triclinic In2YCsBr5Cl [P1] by HSE (remark: doubtful) → m_e* 1.10 m₀
triclinic V5NbHf2S12 [P1], biaxial ε_∥ = +2.4%, (001) plane by HSE → lowest Γ-point phonon frequency excluding acoustic modes (imaginary reported as negative) 62.88 cm^-1
hexagonal TiO [P-62m], -2.4% biaxial (10-10) strain at constant perpendicular cell length by r²SCAN → N(E) within ~0.2 eV of E_F 0.100 states/eV per atom, strain energy 22.14 meV/atom, half-trace of the in-plane stress tensor (compression negative) -15.17 GPa
rhombohedral Zn3HgMgSe5 [R3m] by r²SCAN → directionally averaged hole effective mass (harmonic mean) 0.329 m₀
Sr2CuZn [R3m] by PET-MAD-S 1.6 (machine-learned potential) → lowest Γ-point phonon frequency excluding acoustic modes (imaginary reported as negative) 68.87 cm^-1
orthorhombic Zn2Ag4Ge [Cmmm] by LDA → N(E) within ~0.2 eV of E_F 0.192 states/eV per atom
trigonal SnIrBaO6 [P312], at the lattice parameters of BaIrGeO6 by HSE → maximum local spin moment 1.380 Bohr magnetons
IrCu3 [P-6m2] by vdW-DF-C09 → cell volume per atom 12 Å³ per atom